DFT (PBEsol) predicts that CuLa4O7 (space group C2/m, No. 12) (pressure: 5 GPa) has a density of states within about 0.4 eV of the Fermi energy of 0.060 states/eV per atom.
BEEF-vdW gives NiO2Zn (space group R3m, No. 160) (up-up-down-down spin configuration) a density of states within about 0.4 eV of the Fermi energy of 0.662 states/eV per atom, a largest atomic spin magnetic moment of 1.329 Bohr magnetons and a relative energy E_rel (ferromagnetic start = 0) of 90.79 meV per Ni atom.
DFT (r2SCAN) predicts that Mo3Al2C (space group P4132) (+1.5% biaxial strain in the (110) plane) has a density of states within about 0.4 eV of the Fermi energy of 0.620 states/eV per atom, an elastic strain energy of 5.969 meV atom⁻¹ and a direction-averaged in-plane stress σ_ip (positive for tension) of 4.952 GPa.
MS1 gives As2Ga2In5Sb5 (space group R3m, No. 160) a density of states within about 0.4 eV of the Fermi energy of 0.060 states/eV per atom.